Calculated properties

Calculations on the reaction O-H* + Si2H6 → O-SiH2(SiH3)* + H2 on amorphous SiO₂ with 4.1 OH/nm² (cell footprint 1.45 nm²) with ωB97M-V//r²SCAN+rVV10 (remark: not checked against measurements; one patch of a glass that a learned potential made; the slab has a lower form) yield a ΔE_rxn (separated reactants → adsorbed products) of -1.08 eV, a ΔE, separated reactants → separated products of -1.03 eV and a by-product desorption energy of 0.05 eV.
With rev-vdW-DF2//r²SCAN+rVV10, we obtain for the removal of one surface atom as WO2(g) on initially clean W(110) after adsorption of 10.6 O atoms per nm² (simulation cell with a 0.85 nm² cross-section parallel to the surface) (remark: not checked against measurements; an upper bound) a ΔE_removal at the most favorable site found, with any ligands drawn from the surface of 8.69 eV.
Calculations on Zr₅NiSb₃ (P6₃/mcm) (cell and coordinates from the r²SCAN meta-GGA) with PBEsol + Boltzmann transport with a constant relaxation time (remark: the same calculation in r2SCAN missed its lab check on Hall coefficients for a constant mean free path; the mean Hall coefficient's sign depends on the scattering that is assumed; so anisotropic that a polycrystal's value can lie far from the mean) yield an ordinary low-field Hall coefficient R_H for B ∥ a at 295 K (negative for electrons) of 0.080 ×10⁻¹⁰ m³/C, a low-field ordinary Hall coeff. (295 K, B ∥ c, n-type negative) of -5.15 ×10⁻¹⁰ m³/C and a 295 K ordinary Hall coeff. (low field, avg. over directions, − for electrons, + for holes) of -1.66 ×10⁻¹⁰ m³/C.
Calculations on gaseous V(SH)3⁺ (doublet, cation of: tris(sulfanyl)vanadium) with ωB97X-D3(BJ) yield a Hirshfeld atomic charge of V of 0.50 e, a least positive Hirshfeld charge on one sulfanyl ligand of 0.16 e, a most positive Hirshfeld charge on one sulfanyl ligand of 0.18 e, an integrated spin density on the V atom (Hirshfeld partitioning) of 1.28, a lowest Hirshfeld spin population on one sulfanyl ligand of -0.12 and a highest Hirshfeld spin population on one sulfanyl ligand of -0.04.
With HSE06, we obtain for a Si atom (bonded to 4 O at 1.58 to 1.71 Å; 2.6 Å from the defect's centre; 0.1 Å into the amorphous Al2O3 from the interface) at an O vacancy (charge +2; 0.5 Å into the amorphous SiO2 from the interface) in a stack of a-Al₂O₃-coated a-SiO₂ (remark: one small model of the interface) a silicon partial atomic charge (IAO scheme, ground state) of 1.79 e.
With HSE06 (partly with r²SCAN force constants) + T-matrix and Boltzmann transport, we obtain for substitutional Ru on the Al site in aluminum arsenide (q = +1, defect density 1×10²⁰ cm⁻³, without phonon-carrier scattering) (remark: the same calculation in r2SCAN missed its lab check on dopants that give free carriers) a κ_L (300 K, defect mass perturbation only) of 46.9 W/(m K).
Calculations on an oxygen divacancy in IGZO (P2/m) (ordered-cation model, O site with local environment In×3, Zn×1, mean 2.12 Å, and O site with local environment In×3, Zn×1, mean 2.12 Å, N↑ − N↓ equivalent to 1 μB at q = +1 and 0 μB at q = 0, q = 0 not in its lowest-energy configuration but a metastable one) with HSE06 (remark: one charge is never the lowest (negative U); such energies were too low in their lab check) yield an optical ionization energy (vertical) for electron detrapping from charge 0 of 1.19 eV and a vertical emission energy for radiative capture of a hole by the defect in charge state 0 of 1.83 eV.
Calculations on the reaction SiH2Cl* → SiH2* + Cl* (decomposition of an adsorbed fragment; the group's Cl moves to a surface Si atom that is three or more bonds from its site, and its Si atom bonds to a surface Si atom that is two bonds from its site) at the two atoms of one dimer (Si-SiH2Cl and Si-Cl) on otherwise clean Si(001)-2×1 at ε∥ = +1.5% (cell cross-section 2.44 nm² parallel to the surface) with RPBE//r²SCAN+rVV10 (remark: r2SCAN+rVV10 missed its lab check on barriers; a bare dimer is flat rather than buckled in some state; on this stretched face a flat dimer may be lower; the path was followed in a higher electronic state) yield an activation barrier from the start of the path of 0.93 eV, a backward reaction barrier of 1.29 eV and an effective energy barrier (largest climb from any state to any later state on the path) of 1.01 eV.
With B2GP-PLYP-D3(BJ)//ωB97X-D3(BJ), we obtain for the gas-phase dissociation AlOBr → AlBr + O (remark: not checked against measurements) a bond dissociation energy D_0 of 4.40 eV.
With PBEsol + Boltzmann transport with a constant mean free path, we obtain for antiperovskite Sc₃TlC (cell and coordinates from the r²SCAN meta-GGA) (remark: not checked against measurements; its Fermi surface is small, so slight doping could change this greatly) a [ρ(B) − ρ(0)]/ρ(0) (orbital, B ⊥ J, mean of three axes, Bλ = 100 T nm) of 6.5 %, a [ρ(B) − ρ(0)]/ρ(0) (orbital, B ⊥ J, mean of three axes, Bλ = 1000 T nm) of 190 %, an orbital LMR at B × MFP = 100 T nm (mean of three axes) of 1.4 % and an orbital LMR at B × MFP = 1000 T nm (mean of three axes) of 9.3 %.
Calculations on interstitial N in germanium (Δμ_i = 0 for all elements, relative to the elemental phases) with r²SCAN with HSE06 band edges (remark: an unsure finite-size correction; a lower state may be missing; not checked against measurements) yield a midgap formation energy of 2.67 eV and a defect charge state q (E_F at midgap) of -1 e.
Calculations on cyclo[C(CHCH)CHCHCHCHCH](ads) + O(ads) → cyclo[C(CHC)CHCHCHCHCH](ads) + OH(ads) on Ru(101̄5) with optB88-vdW//rev-vdW-DF2 (remark: not checked against measurements) yield a ΔE_rxn (species adsorbed separately) of -0.05 eV.
Calculations on polar o-Hf₀.₅Zr₀.₅O₂ co-doped on the cation sublattice with Y (3.12%) and Ta (3.12%) (unstressed, a single quasi-random Hf₁₅Zr₁₅YTaO₆₄ supercell, uniform P reversal in which polar and spacer layers trade places) with LDA (remark: not checked against measurements; the band's highest image may be no saddle; another path to the same state is lower) yield an energy barrier for polarization reversal of 141.0 meV per formula unit.
With ωB97M-V//ωB97X-D3(BJ), we obtain for loss of Cl⁻ from gaseous RhCl₃⁻ to give RhCl₂ (remark: not checked against measurements; a ground state's spin is unsure) an E_diss at 0 K of 2.59 eV.
With LAK + Boltzmann transport with a constant mean free path, we obtain for CsHg₂ (Imma) (r2SCAN-relaxed structure, a < b < c) (remark: not checked against measurements) a [ρ(B) − ρ(0)]/ρ(0) (orbital, B ⊥ J, mean of three axes, Bλ = 100 T nm) of 2.6 %, a [ρ(B) − ρ(0)]/ρ(0) (orbital, B ⊥ J, mean of three axes, Bλ = 1000 T nm) of 51 %, an orbital LMR at B × MFP = 100 T nm (mean of three axes) of 1.6 % and an orbital LMR at B × MFP = 1000 T nm (mean of three axes) of 24 %.
With r²SCAN-D4//ωB97X-D3(BJ), we obtain for gaseous InCl2(NHtBu) (name: (tert-butylamido)dichloroindium) (remark: not checked against measurements; the ion is at best metastable) an IP_ad of 8.11 eV.
Calculations on the ligand transfer F* + HCOOH → HCOO* + HF, which hands HCOO to the added Al atom (originally bonded to 5 F) on α-AlF3(01-12) with one added AlF3 unit (1.92 nm² cell) with transition-state theory on r²SCAN+rVV10 (remark: this method missed its lab check on barriers; a higher saddle may lie on the way; a lower path may exist; the barrier may be largely the molecule's release from another site; the products lie above the transition state) yield a log10 of the rate constant (s⁻¹) from the adsorbed state at 150 °C of -12.4, a log10 of the rate constant (s⁻¹) from the adsorbed state at 250 °C of -7.4 and a log10 of the rate constant (s⁻¹) from the adsorbed state at 350 °C of -4.0.
With B2GP-PLYP-D3(BJ)//ωB97X-D3(BJ), we obtain for the gas-phase dissociation SiMe3F → SiMe3 + F (remark: not checked against measurements) a bond dissociation energy D_0 of 6.82 eV.
Calculations on (1-ethyl-1,4-cyclohexadiene)(ethylbenzene)ruthenium adsorbed on amorphous TiO2 with 4.1 OH per nm² (1.46 nm² cell) with r²SCAN+rVV10 (remark: crowded by its periodic images; one patch of a glass that a learned potential made) yield a shortest ruthenium–hydrogen distance, from the molecule to the surface of 2.51 Å, a largest Ru-C bond stretch on adsorption of 3 % and a q_Bader of the adsorbed molecule of 0.13 e.
Calculations on LaPt (Cmcm) (structure optimized with r2SCAN, axes chosen so that b > c > a) with r²SCAN+SOC + Boltzmann transport with a constant relaxation time (remark: the same calculation in r2SCAN missed its lab check on Hall coefficients for a constant mean free path) yield an ordinary low-field Hall coefficient R_H for B ∥ a at 295 K (negative for electrons) of -0.272 ×10⁻¹⁰ m³/C, an ordinary low-field Hall coefficient R_H for B ∥ b at 295 K (negative for electrons) of -1.85 ×10⁻¹⁰ m³/C, a low-field ordinary Hall coeff. (295 K, B ∥ c, n-type negative) of -0.995 ×10⁻¹⁰ m³/C and a 295 K ordinary Hall coeff. (low field, avg. over directions, − for electrons, + for holes) of -1.04 ×10⁻¹⁰ m³/C.
With HSE06, we obtain for Cl on O's site in monoclinic ZrO2 (P21/c) (charge 0, spin 1/2, on the O site with 3 Zr at a mean 2.09 Å, about C1 symmetry, nucleus: Zr with 7 O at 2.06 to 2.30 Å, 3.3 Å from the atom with the most spin) a spin density integrated over the atom's Voronoi cell of 0.021 electrons, a l = 0 projected spin population in the atom's PAW sphere of 0.001 electrons and a d-orbital spin population in the atom's PAW sphere of 0.014 electrons.
Calculations on substitutional Ni on the Ti site in TiAlN₂ (I4₁/amd) (alloy with ordered site occupancies) with RPBE on r²SCAN geometries (remark: not checked against measurements) yield a solution energy of Ni relative to bulk Ni and bulk Ti of 3.85 eV.
Calculations on aqueous [Ru(C5H8NO2)(H2O)4]²⁺ (octahedral, doublet, ligand bound by 1 amine N and 1 carboxyl O; ligand, in any protonation state: L-prolinate) with B3LYP-D4/C-PCM with no outer waters yield a Ru–O(carboxyl) distance of 1.957 Å, a bond distance between the ruthenium centre and the ligand's amine N atom of 2.078 Å, a shortest Ru–O_w bond distance of 2.050 Å and a greatest ruthenium–oxygen bond length to an aqua ligand of 2.150 Å.
Calculations on the fragmentation of an isolated Pt(C₂H₄)(CO)₂ molecule into Pt(C₂H₄)(CO)⁻ and CO upon electron attachment with PBE0-D3(BJ)//ωB97X-D3(BJ) (remark: not checked against measurements) yield a thermochemical threshold at 0 K of 0.72 eV.